Computed values

Q: What does r2SCAN meta-GGA give for W₂La₃Li₃O₁₂ (P1)?
A: The ε∞ is 4.36, the lowest optical phonon frequency ω_opt(Γ) is 64 cm-1, the max. Gamma-point phonon frequency (incl. LO/TO splitting) is 813 cm-1 and the mean polar phonon frequency is 163 cm-1.

Q: What does r2SCAN meta-GGA give for Zn₂CsCl₅ (P31m)?
A: The ε∞ is 2.83.

Q: What does r2SCAN meta-GGA give for double perovskite strontium magnesium tungstate (I4/m)?
A: The ε∞ is 4.05, the lowest optical phonon frequency ω_opt(Γ) is 28 cm-1 and the max. Gamma-point phonon frequency (incl. LO/TO splitting) is 853 cm-1.

Task: estimate the r2SCAN meta-GGA result for KBP₂O₇ (P-1).
Answer: ε∞ 2.21

Q: What does r2SCAN meta-GGA give for InAuCl₄ (C2/c)?
A: The ε∞ is 3.46.

Q: What does r2SCAN meta-GGA give for TlAlTe2 (I4/mcm)?
A: The ε∞ is 9.77.

Task: estimate the r2SCAN meta-GGA result for tetragonal zirconium tetrafluoride.
Answer: ε∞ 2.71, min. optical phonon freq. 74 cm-1, max. Gamma-point phonon frequency (incl. LO/TO splitting) 644 cm-1, highest principal index of refraction 1.65 and largest principal component of the Born dynamical charge on zirconium 5.51 e

Q: What does r2SCAN meta-GGA give for LaKO₂ (P4/nmm)?
A: The ε∞ is 2.95.

Task: estimate the r2SCAN meta-GGA result for KNO (P2₁/c).
Answer: ε∞ 2.53, lowest optical phonon frequency ω_opt(Γ) 73 cm-1 and max. Gamma-point phonon frequency (incl. LO/TO splitting) 1360 cm-1

Q: What does r2SCAN meta-GGA give for SnKAs (P6₃mc)?
A: The ε∞ is 8.81, the lowest optical phonon frequency ω_opt(Γ) is 37 cm-1 and the max. Gamma-point phonon frequency (incl. LO/TO splitting) is 219 cm-1.

Task: estimate the r2SCAN meta-GGA result for InLuF₆ (R-3).
Answer: ε∞ 2.02, lowest optical phonon frequency ω_opt(Γ) 66 cm-1 and max. Gamma-point phonon frequency (incl. LO/TO splitting) 609 cm-1

Task: estimate the r2SCAN meta-GGA result for magnesium hexafluorozirconate (Fm-3m).
Answer: ε∞ 1.96, lowest optical phonon frequency ω_opt(Γ) -18 cm-1 and max. Gamma-point phonon frequency (incl. LO/TO splitting) 665 cm-1

Q: What does r2SCAN meta-GGA give for LiCaN (Pnma)?
A: The ε∞ is 5.28, the lowest optical phonon frequency ω_opt(Γ) is 131 cm-1, the max. Gamma-point phonon frequency (incl. LO/TO splitting) is 627 cm-1, the lowest polar transverse optical phonon frequency ωTO is 241 cm-1 and the static birefringence is 0.11.

Q: What does r2SCAN meta-GGA give for K3Ag2Cl5 (Imm2)?
A: The ε∞ is 2.89.

Task: estimate the DFT (PBEsol) result for CdPbS₂ (R-3m).
Answer: ε∞ 12.83, lowest optical phonon frequency ω_opt(Γ) 66 cm-1, max. Gamma-point phonon frequency (incl. LO/TO splitting) 251 cm-1, wavenumber span over which the real part of the dielectric function ε1 is negative, within 30 to 330 cm⁻¹ 101 cm-1 and lowest polar transverse optical phonon frequency ωTO 66 cm-1

Q: What does DFT (PBEsol) give for Na3Li4Zn3Cl13 (P63)?
A: The ε∞ is 2.68, the lowest optical phonon frequency ω_opt(Γ) is 32 cm-1, the max. Gamma-point phonon frequency (incl. LO/TO splitting) is 436 cm-1 and the mean polar phonon frequency is 97 cm-1.

Q: What does r2SCAN meta-GGA give for cubic cesium zirconium iodide?
A: The ε∞ is 3.92, the min. optical phonon freq. is 14 cm-1, the max. Gamma-point phonon frequency (incl. LO/TO splitting) is 205 cm-1, the highest principal index of refraction is 1.98 and the largest principal component of the Born dynamical charge on zirconium is 4.70 e.

Q: What does r2SCAN meta-GGA give for AuNaTe (P2₁/m)?
A: The ε∞ is 6.77.

Q: What does r2SCAN meta-GGA give for Na₃ThP₃O₁₁ (P-1)?
A: The ε∞ is 2.73, the min. optical phonon freq. is 48 cm-1, the max. Gamma-point phonon frequency (incl. LO/TO splitting) is 1235 cm-1 and the Pekar factor 1/ε∞ − 1/ε_0 is 0.277.

Q: What does r2SCAN meta-GGA give for AlNa₃P₂ (Ibam)?
A: The ε∞ is 5.69, the min. optical phonon freq. is 68 cm-1, the max. Gamma-point phonon frequency (incl. LO/TO splitting) is 420 cm-1 and the frequency of Na vibrating in phase with its periodic images is 162 cm-1.

Task: estimate the HSE06 hybrid DFT result for copper(I) sulfide (Cmcm).
Answer: ε∞ 7.23, lowest optical phonon frequency ω_opt(Γ) 59 cm-1 and max. Gamma-point phonon frequency (incl. LO/TO splitting) 409 cm-1

Task: estimate the r2SCAN meta-GGA result for silver bismuth sulfide (R-3m).
Answer: ε∞ 15.01

Task: estimate the HSE06 hybrid DFT result for lead(II) oxide (Pbcm).
Answer: ε∞ 4.93, lowest optical phonon frequency ω_opt(Γ) -48 cm-1 and max. Gamma-point phonon frequency (incl. LO/TO splitting) 549 cm-1

Q: What does r2SCAN meta-GGA give for TaBO4 (I41/a)?
A: The ε∞ is 5.30, the min. optical phonon freq. is 165 cm-1, the max. Gamma-point phonon frequency (incl. LO/TO splitting) is 1050 cm-1 and the wavenumber span over which the real part of the dielectric function ε1 is negative, within 770 to 1250 cm⁻¹ is 133 cm-1.